Computed values

strained cells' stresses (r²SCAN+rVV10) gives ordered In0.5Ga0.5Te in Cm a P-wave modulus (AMSET input) of 40 GPa.
strained cells' stresses (r²SCAN) predicts that tungsten tetrabromide oxide (WOBr4) in I4 (temperature: 600, bands: hse06, carriers: holes, doping: 19) has a P-wave modulus (AMSET input) of 19 GPa.
strained cells' stresses (r²SCAN) predicts that stannite-type ZnCu2SiTe4 (temperature: 600, bands: hse06, carriers: holes, doping: 19) has a P-wave modulus (AMSET input) of 94 GPa.
strained cells' stresses (r²SCAN+rVV10) predicts that SnGeSeS in R3m has a P-wave modulus (AMSET input) of 57 GPa.
strained cells' stresses (r²SCAN) predicts that ruthenium tetraphosphide (RuP4) in P21/c (temperature: 600, bands: hse06, carriers: holes, doping: 19) has a P-wave modulus (AMSET input) of 308 GPa.
strained cells' stresses (r²SCAN) predicts that Sc5Pt2Au3Sn3Bi2 in Imm2 (temperature: 300, bands: hse06, carriers: holes, doping: 19) has a P-wave modulus (AMSET input) of 167 GPa.
strained cells' stresses (r²SCAN) predicts that HgBa2Te3 in Pnma (temperature: 900, bands: hse06, carriers: holes, doping: 19) has a P-wave modulus (AMSET input) of 50 GPa.
strained cells' stresses (r²SCAN+rVV10) predicts that KNa3InGa3BiSb15 in Pm has a P-wave modulus (AMSET input) of 47 GPa.
strained cells' stresses (r²SCAN) predicts that sulvanite-type copper tantalum telluride (temperature: 900, bands: hse06, carriers: electrons, doping: 19) has a P-wave modulus (AMSET input) of 65 GPa.
strained cells' stresses (r²SCAN+rVV10) gives SbAsTe3 in Pnma a P-wave modulus (AMSET input) of 44 GPa.
strained cells' stresses (r²SCAN+rVV10) predicts that CdGe6Te7 in R3 (temperature: 600, bands: hse06, carriers: holes, doping: 19) has a P-wave modulus (AMSET input) of 60 GPa.
strained cells' stresses (r²SCAN) predicts that Bi2In2Na2Sb5As in Pmn21 has a P-wave modulus (AMSET input) of 39 GPa.